DFT results

Crystal	Symmetry	System	Theory	Remark	Result
In vacancy close to the interface between Al2O3 and the cation-terminated (001) surface of In0.5Ga0.5As	-	0.3 Å into the In0.5Ga0.5As from interface 2, the lower cation-terminated (001) face of In0.5Ga0.5As against Al2O3, at a site bonded to 2 As + 3 O	TASK	one site in one model; one charge is only metastable; the defect moves or rebonds away from this site; includes a wider rearrangement of the stack; not converged with the cell's size; the same calculation in HSE06 missed its lab check	transition level above valence band of In0.5Ga0.5As (+2/+1) -1.15 eV
single N2 molecule on free-standing 1H-WS2 monolayer with a nearest top-bottom pair of S vacancies	-	-	r2SCAN+rVV10	r2SCAN+rVV10 missed its lab check on the few such cases measured; the top is a crossing of two spin states, not a saddle; the spin crossing may be too high; the gas bonds to the opening on its way, and may stay there; the molecule splits and forms again on the way; the molecule can also react with the sheet	energy relative to the free gas (at the transition state for passing through) 1.06 eV; barrier to pass through the sheet from its physisorption well 1.21 eV
the gas-phase ligand exchange Zr(N(CH3)2)4 + SiH2Cl2 → Zr(N(CH3)2)3Cl + SiH2ClN(CH3)2	-	-	ωB97X-D3(BJ)	-	Zr-N distance (reacting bond in the first reactant) 2.05 Å; Zr-N Mayer bond order (reacting bond in the first reactant) 0.90; Hirshfeld charge on the Zr in the first reactant 0.67 e; Si-Cl distance (reacting bond in the second reactant) 2.04 Å; Si-Cl Mayer bond order (reacting bond in the second reactant) 1.18; Hirshfeld charge on the Si in the second reactant 0.35 e
monoclinic HfO2	-	Cu_Hf, charge -2, 1 unpaired electron, Cu relaxed off the site	r2SCAN	-	on-site force constant of Cu (softest direction) 4.3 eV/Å²; on-site force constant of Cu (intermediate direction) 14.5 eV/Å²; on-site force constant of Cu (stiffest direction) 19.4 eV/Å²
diamond (C)	-	Li_C, net spin 3 μB at charge 0 and 2 μB at charge -1	HISS	the spin is unsure; a lower electronic state was found; such values missed their lab check	vertical emission energy if radiative (electron capture at charge 0) 2.93 eV; vertical photoionization energy (electron release from charge -1) 3.50 eV; vertical emission energy if radiative (hole capture at charge -1) 2.52 eV; vertical photoionization energy (hole release from charge 0) 3.09 eV
alpha-cristobalite SiO2 (101) surface carrying 4.9 × 10¹⁴ single silanols/cm²	-	gain peak (mostly the O-H stretch of hydrogen-bonded OH bonded to Si) in the infrared difference spectrum (after less before, reacting groups only, field normal to the surface, 20 cm-1 line width) of the step O-Hf(C5H5)(NMe2)(OH)* + H2O → O-Hf(C5H5)(OH)2* + HNMe2 (earlier: HfCp(NMe2)3 binds at O-H and loses NMe2 as HNMe2, then H2O replaces the grafted group's NMe2 with OH, releasing HNMe2), 1.6 nm² cell	r2SCAN+rVV10	not checked against measurements; the product may have lower forms	infrared intensity gained (per cell, as that of one line of the same height) 180 km/mol
amorphous indium lanthanum oxide (In:La = 5:1 in atomic ratio) with interstitial hydrogen	-	mean over sites	HSE06 (relaxed in HSE06)	a learned potential made the glass; not checked against measurements; the RPA puts such levels lower in energy	transition level below conduction band (+1/-1, counting only the hydride at -1) -0.95 eV
reaction Ti(N(CH3)2)2Cl2* → Ti(CH3NCH2)(N(CH3)2)Cl2* + H* on Si-terminated C54-TiSi2(111) precovered with 17.6 Ti per nm²	-	1.36 nm² cell	r2SCAN+rVV10//rev-vdW-DF2	the same calculation in rev-vdW-DF2 missed its lab check on clean surfaces' barriers; the program warned about an electronic state; an adsorbed state may be short-lived; it may split as it lands	activation barrier from the adsorbed reactant 0.46 eV
sodium chloride NaCl	Fm-3m	in tension along [111], other stresses relaxed	r2SCAN	-	distance between the Na-Cl neighbours that the load stretches most (at 12.5% tensile strain) 2.874 Å; distance between the Na-Cl neighbours that the load stretches most (at 15% tensile strain) 2.895 Å; distance between the Na-Cl neighbours that the load stretches most (at 17.5% tensile strain) 2.917 Å; distance between the Na-Cl neighbours that the load stretches most (at 20% tensile strain) 2.940 Å
bilayer of α-In2Se3-type Al2Te3 (fourfold side up) on α-In2Se3-type Al2Te3 (fourfold side down) in AbBcA AcBbA stacking	-	sites lettered from the bottom, anions in capitals	r2SCAN+rVV10	not checked against measurements	energy relative to AbBcA BaCcB stacking 86.94 meV per unit cell; interlayer spacing between the facing atomic planes 4.308 Å
magnesium oxide MgO	-	(N_O–Li_Mg) defect complex, charge +1, spin 1/2, about C1 symmetry, nucleus: O with 6 Mg at 2.09 to 2.14 Å, 2.79 Å from the atom with the most spin	HSE06	this charge is never the stable one	isotropic ¹⁷O hyperfine coupling a -0.93 MHz; axial ¹⁷O hyperfine coupling b (A∥ = a + 2b) -2.42 MHz; quadrupole coupling eQVzz/h of ¹⁷O -0.77 MHz; field-gradient asymmetry η 0.69; net spin on the atom (in its Voronoi cell) 0.012 electrons; net p spin on the atom (in its PAW sphere) 0.010 electrons
amorphous oxide with a metal composition of In:Ga:Zn = 3:2:1	-	O atom (bonded to 2 In and 1 Ga at 1.82 to 2.19 Å), defect-free, quenched sample 8	LAK on r2SCAN geometries	such values missed their lab check; a learned potential made the glass	quadrupole coupling C_Q of ¹⁷O 5.39 MHz